Calculations on substitutional F on the O site complexed with substitutional Ti on the Zr site in monoclinic ZrO2 (space group P21/c, no. 14) (charge +1, on the O site with 3 Zr at 2.05 to 2.16 Å) with DFT (r2SCAN) (remark: such values missed their lab check) yield an O 1s XPS binding energy shift from the pristine host (initial-state approximation, one atom 2.0 Å away from the defect center) of 0.31 eV, an O 1s XPS binding energy shift from the pristine host (initial-state approximation, one atom 2.1 Å away from the defect center) of 0.58 eV, an O 1s XPS binding energy shift from the pristine host (initial-state approximation, one atom 2.2 Å away from the defect center) of 0.24 eV, an O 1s XPS binding energy shift from the pristine host (initial-state approximation, one atom 2.4 Å away from the defect center) of 0.05 eV, an O 1s XPS binding energy shift from the pristine host (initial-state approximation, one atom 2.9 Å away from the defect center) of 0.47 eV and an O 1s XPS binding energy shift from the pristine host (initial-state approximation, one atom 3.0 Å away from the defect center) of 0.27 eV.